Simulation summary

[HSE06] HfTiCu in P4/nmm, (110) surface, 6.5 Å slab (remark: doubtful: it includes the strain energy of another functional's geometry): surface energy γ = 2.15 J/m^2
[PBEsol] Sr2Ni2As2N in C2/m, (010) surface, 5.9 Å slab: surface energy γ = 1.10 J/m^2
[r2SCAN+SOC] C11b molybdenum digermanide, (100) surface, 4.9 Å slab: D(E) averaged from about 0.2 eV below to about 0.2 eV above E_F = 0.507 states/eV per atom
[EAM (force field)] Zr4CoAg in P4/mmm (remark: without LO-TO splitting): highest-frequency Γ mode without LO–TO splitting = 213 1/cm
[HSE06] YGe2TaO8 in I-4m2, S substituting for O (site 1 of 2), 12.5% S: computed largest spacing between adjacent energy levels near the Fermi level = 3.632 eV, computed energy gap between occupied and unoccupied states = 3.632 eV
[r²SCAN] CoSb2O6 in P-31m, (11-20) surface, 10.4 Å film (remark: not the ground state): total magnetic moment per atom = 0.33 Bohr magnetons per atom
[r²SCAN] Pt7Ag6 in R-3m, (10-11) surface, 4.5 Å slab: average nearest-neighbor distance = 2.689 Å, slab thickness d between the centres of the outermost atoms = 3.630 Å, smallest interatomic separation = 2.592 Å
[r²SCAN] V2WB6 in P6/mmm, titanium atom occupying a vanadium lattice site, 1 of 6 replaced: energy of substitution = -1.16 eV